First-principles data

* Ru₂Al₃(001) (space group I4/mmm, #139): learned potential, on a structure that it relaxed and DFT didn't adsorption energy of H by a learned potential, which relaxed the structure -0.03 eV, adsorption energy of CH3 by a learned potential, which relaxed the structure 0.26 eV, adsorption energy of H less that of CH3 by a learned potential, which relaxed the structure -0.29 eV
* AcGaGe (space group Imma), (011) surface: DFT (r2SCAN) surface energy 0.9 J/m2
* Cu2O, doped with 10^15 cm⁻³ Na, grown at 520 °C with anion share 1 and 10^0 bar of hydrogen, annealed at 500 °C: HSE06 with PBEsol spin-orbit and vibrational shifts (remark: hydrogen from H2 or its compound with the anion, whichever gives it the lower chemical potential) acceptor level 0.145 eV
* rock-salt ThN(311) (space group Fm3̄m, #225): r²SCAN+rVV10 work function 2.7 eV; vs measured: ThN (Fm-3m): work function = 3.1 eV
* ScGaTe3 (space group P63/mcm): DFT (r2SCAN) density 4.45 g/cm³, energy above competing phases 134 meV/atom, cohesive energy 3.54 eV/atom
* RhCu₇(111) (space group Fm3̄m, #225): RPBE adsorption energy of C by RPBE 2.90 eV
* 15% CdTe-alloyed ZnTe:P (N_P = 10^19.35 cm⁻³, T_growth = 1000 °C, anion share = 0.2): HSE (33% exact exchange) defect energies in mass action log10 of the holes per cm³ 19.32, supersaturation -0.122 eV
* MgSeO₃ (space group Pnma, #62): DFT (r2SCAN) bulk modulus 94 GPa